DFT results

r2SCAN meta-GGA predicts that shandite-type Rh3In2S2 has an energy of formation of -0.6 eV/atom.